Calculated properties

* Ba2WO3F4 in Cc: r²SCAN shifted to the HSE06 gap RI at 589 nm (along b) 1.76, principal refractive index at 589 nm (axis nearly normal to the ab plane) 1.81, RI at 589 nm (vibration direction 3° from a) 1.82
* ReO$_{2}$F$_{3}$ in P2$_{1}$/c: r²SCAN+rVV10 shifted to the HSE06 gap n$_{a}$(589 nm) 1.81, refractive index n for 589 nm light polarised normal to (001) 1.89, RI at 589 nm (along b) 2.05
* Sr$_{3}$Sc$_{2}$(SeO$_{3}$)$_{6}$ in R$\bar{3}$c: r²SCAN shifted to the HSE06 gap n$_{o}$(589 nm) 1.86, refractive index at 589 nm for light polarized along c 1.75
* CH$_{3}$NH$_{3}$F in R3m: r²SCAN+rVV10 shifted to the HSE06 gap n$_{o}$(589 nm) 1.43, refractive index at 589 nm for light polarized along c 1.42
* Al$_{2}$O$_{3}$ in Pm: r²SCAN shifted to the HSE06 gap RI at 589 nm (vibration direction 37° from a) 1.60, principal refractive index at 589 nm (axis inclined 36° to c) 1.62, RI at 589 nm (along b) 1.62; vs lab value: Al2O3 (sapphire, R-3c): refractive index 1.765 (single crystal, at 1000 nm, in the basal plane)
* CsAg$_{2}$NbBr$_{8}$ in P$\bar{1}$: r²SCAN+rVV10 shifted to the HSE06 gap RI at 589 nm (vibration direction 37° from a) 2.27, principal refractive index at 589 nm (axis inclined 34° to c) 2.25, refractive index at 589 nm in a direction 50° from the b axis 2.59
* KSrBP$_{2}$O$_{8}$ in Cc: r²SCAN shifted to the HSE06 gap principal refractive index at 589 nm (axis nearly normal to the ab plane) 1.56, RI at 589 nm (vibration direction 9° from a) 1.57, RI at 589 nm (along b) 1.58
* TlLaSiS$_{4}$ in P2$_{1}$: r²SCAN+rVV10 shifted to the HSE06 gap RI at 589 nm (vibration direction 37° from a) 2.48, RI at 589 nm (along b) 2.51, principal refractive index at 589 nm (axis inclined 19° to c) 2.53
* thortveitite-type Sc$_{2}$Ge$_{2}$O$_{7}$: r²SCAN shifted to the HSE06 gap refractive index at 589 nm for light polarized along c 1.82, RI at 589 nm (along b) 1.85, RI (589 nm, ⊥ bc plane) 1.87; vs lab value: refractive index 1.847
* C$_{12}$H$_{8}$N$_{4}$S in C2/c: r²SCAN+rVV10 shifted to the HSE06 gap refractive index n for 589 nm light polarised normal to (001) 1.61, RI at 589 nm (along b) 2.07, n$_{a}$(589 nm) 2.42
* C$_{10}$H$_{2}$Ag$_{4}$O$_{8}$ in P2$_{1}$/c: r²SCAN+rVV10 shifted to the HSE06 gap RI at 589 nm (along b) 1.92, principal refractive index at 589 nm (axis inclined 42° to c) 2.03, RI at 589 nm (vibration direction 40° from a) 2.20
* Tl$_{2}$AcMnO$_{6}$ in P1: r²SCAN shifted to the HSE06 gap refractive index at 589 nm in a direction 64° from the b axis 2.28, RI at 589 nm (vibration direction 43° from a) 2.48, refractive index at 589 nm in a direction 26° from the b axis 2.51